Crystal; Symmetry; Theory; Remark; Alloy formation enthalpy from the Imm2 parent compounds LiGe2As3 and LiSi2As3 [meV/atom]
LiSiGeAs3; Cc; LDA; doubtful: it includes the strain energy of another functional's geometry; -1.605